Simulation summary

Q: What does GGA-PBEsol give for Ta incorporated on the W sublattice in a sheet of WCu2P2Cl2 (1 in 4)?
A: The substitution energy E_sub is -0.97 eV.

Task: estimate the r2SCAN+D3(BJ)-ATM result for Cd incorporated on the Ga sublattice in ordered Ga0.5Al0.5P in P-4m2 (1 in 8) (remark: doubtful).
Answer: substitution energy E_sub 1.74 eV

Q: What does PET-OMat-S+D3(BJ) (machine-learned potential) give for In incorporated on the Zn sublattice in ordered Mg0.75Zn0.25O in Pm-3m (1 in 4)?
A: The substitution energy E_sub is 2.34 eV.

Task: estimate the GGA-PBEsol result for O incorporated on the N sublattice (site 6 of 6) in AlIn2N3 in P3m1 (1 in 18) (remark: doubtful).
Answer: substitution energy E_sub -1.73 eV

Task: estimate the PET-OMAD-S (machine-learned potential) result for Cd incorporated on the In sublattice in InAu2Lu in Fm-3m (1 in 8).
Answer: substitution energy E_sub 0.15 eV

Task: estimate the GGA-PBEsol result for Nb incorporated on the Ti sublattice in ordered Hf0.5Ti0.5B2 in P6/mmm (1 in 4).
Answer: substitution energy E_sub 0.78 eV

Q: What does PET-OMat-S (machine-learned potential) give for C incorporated on the N sublattice in SnMg2SiN4 in I-4 (1 in 20)?
A: The substitution energy E_sub is 3.72 eV.

Task: estimate the GGA-PBEsol result for Y incorporated on the Zr sublattice in ordered Hf0.5Zr0.5O2 in Pc (1 in 4).
Answer: substitution energy E_sub 2.40 eV